Simulation summary

With DFT-PBEsol, we obtain for V_{Bi}[0] in BiSc2InN4 (P4/mmm, #123) (supercell size: 32 atoms) a density of states within about 0.4 eV of the Fermi level of 0.134 states/eV per atom.
Calculations on N_{O} (next to 1 Nb and 2 W) in WNbO4 (Cmmm, #65) (with 25% nitrogen) with DFT-PBEsol yield a density of states within about 0.4 eV of the Fermi level of 0.495 states/eV per atom.
Calculations on V_{Zr}[0] in ZrGeSb (P4/nmm, #129) (supercell size: 24 atoms) with PW91 yield a density of states within about 0.4 eV of the Fermi level of 0.455 states/eV per atom.
With DFT-r2SCAN, we obtain for O_{i}[0] in δ-titanium nitride (supercell size: 32 atoms) (remark: doubtful: the k-mesh, or the interpolation on it, may be too coarse) a density of states within about 0.4 eV of the Fermi level of 0.403 states/eV per atom.
With DFT (LDA), we obtain for TaC (tantalum carbide) (P63mc, #186) a density of states within about 0.4 eV of the Fermi level of 0.361 states/eV per atom.
Calculations on HfNbS4 (P-3m1, #164) with r2SCAN+rVV10 yield a density of states within about 0.4 eV of the Fermi level of 0.333 states/eV per atom.
Calculations on As substituting for Si (next to 2 Ni, 1 Pd and 4 Pt) in Pt3Pd2Ni3Si4 (Pm) (1 in 8) with DFT-PBE (remark: doubtful: the average over energy may be far from the value at the Fermi level itself, and can even change the other way) yield a density of states within about 0.4 eV of the Fermi level of 0.236 states/eV per atom.
With DFT-PBE, we obtain for Ti3CN2 (C2/m) a density of states within about 0.4 eV of the Fermi level of 0.343 states/eV per atom.
With DFT-r2SCAN, we obtain for V_{Mo}[0] (site 3 of 3) in TiMoN2 (C2/m, #12) (supercell size: 32 atoms) a density of states within about 0.4 eV of the Fermi level of 0.408 states/eV per atom.
Calculations on H substituting for N (site 4 of 4) in Ti3Mo5N8 (Pmm2) (6.25% H) with DFT-PBE yield a density of states within about 0.4 eV of the Fermi level of 0.387 states/eV per atom.
Calculations on RbW2O6 (Fd-3m, #227) with DFT-PBEsol yield a density of states within about 0.4 eV of the Fermi level of 0.504 states/eV per atom.
Calculations on LiMg7 (Im-3m, #229) with DFT-PBE yield a density of states within about 0.4 eV of the Fermi level of 0.390 states/eV per atom, an energy of mixing from Li and Mg in the Im-3m structure of -23.31 meV/atom and a highest zone-centre vibration of the computed cell of 290.6 cm⁻¹.
Calculations on Ag_{Cu} in BaLaCuBO5 (P4bm, #100) (1 out of 4) with r2SCAN+D3(BJ) yield a density of states within about 0.4 eV of the Fermi level of 0.083 states/eV per atom.
Calculations on a neutral Ti vacancy (site 3 of 3) in TaTi3Si4 (Pmmm) (32-atom cell) with DFT-PBEsol yield a density of states within about 0.4 eV of the Fermi level of 0.599 states/eV per atom.
Calculations on Ti5Ge3 (P63/mcm, #193) with DFT-PBE yield a density of states within about 0.4 eV of the Fermi level of 0.720 states/eV per atom.
With DFT-PBE, we obtain for Au substituting for Cu in CuOsO3 (R-3c) (1 in 8) a density of states within about 0.4 eV of the Fermi level of 0.706 states/eV per atom.
Calculations on Cd_{Ca} in CaPd5 (P6/mmm, #191) (1 out of 6) with DFT-PBE yield a density of states within about 0.4 eV of the Fermi level of 0.825 states/eV per atom.
Calculations on Ge_{Al} (next to 4 Al and 8 Pt) in Pt5Al3 (Pbam, #55) (1 out of 12) with DFT-PBE yield a density of states within about 0.4 eV of the Fermi level of 0.310 states/eV per atom.
Calculations on Ag_{Ni} in C16 Zr2Ni (I4/mcm, #140) (with 25% silver) with DFT-PBEsol yield a density of states within about 0.4 eV of the Fermi level of 1.248 states/eV per atom.
Calculations on Ta3Nb2C5 (R-3m, #166) with BLYP yield a density of states within about 0.4 eV of the Fermi level of 0.345 states/eV per atom.
Calculations on Al_{Ti}[0] in Ti2GaAl (Pmmm, #47) (supercell size: 32 atoms) with DFT-PBE yield a density of states within about 0.4 eV of the Fermi level of 0.760 states/eV per atom.
Calculations on W2B (ditungsten boride) (I4/mcm, #140) with r2SCAN+SOC yield a density of states within about 0.4 eV of the Fermi level of 0.489 states/eV per atom.
Calculations on Al_{In} in ScInZr2N4 (R3m, #160) (1 out of 4) with DFT-PBEsol yield a density of states within about 0.4 eV of the Fermi level of 0.209 states/eV per atom.
With r2SCAN+D3(BJ)-ATM, we obtain for substitutional Ba on the Th site in Os2ThB2 (No. 70) (1 out of 6) a density of states within about 0.4 eV of the Fermi level of 0.298 states/eV per atom.
Calculations on L21 FeCo2Ge with DFT-PBE yield a density of states within about 0.4 eV of the Fermi level of 0.689 states/eV per atom, a spin polarisation near the Fermi level of -41.62 % and a largest spin moment on one atom of 2.870 μB.
Calculations on TiVMo2S8 (P-1) with DFT (LDA) yield a density of states within about 0.4 eV of the Fermi level of 0.614 states/eV per atom and a largest spin moment on one atom of 0.001 μB.
Calculations on MoNbTe4 (P-6m2) with DFT (LDA) yield a density of states within about 0.4 eV of the Fermi level of 0.459 states/eV per atom.
Calculations on R8 germanium with DFT-r2SCAN yield a density of states within about 0.4 eV of the Fermi level of 0.094 states/eV per atom.
With DFT-PBEsol, we obtain for HfW3O8 (Pmmm) a density of states within about 0.4 eV of the Fermi level of 0.453 states/eV per atom.
Calculations on a sheet of NiO with DFT-PBEsol yield a density of states within about 0.4 eV of the Fermi level of 0.956 states/eV per atom, a spin polarisation near the Fermi level of -43.30 % and a largest spin moment on one atom of 0.838 μB.
With optB86b-vdW, we obtain for Cl substituting for S (site 3 of 3) in TaWS3Te (P3m1) (8.33% Cl) a density of states within about 0.4 eV of the Fermi level of 0.310 states/eV per atom.
With WC, we obtain for Sr substituting for Ca in 6R-CaSi2 (R-3m) (1 in 8) a density of states within about 0.4 eV of the Fermi level of 0.183 states/eV per atom.